DFT results

We ran DFT-r2SCAN on YCo2Ga [#225] and found that its cell volume per atom is 15 Å³/atom.
We ran DFT-r2SCAN on Y2MgGeO6 [#14] and found that its cell volume per atom is 11 Å³/atom.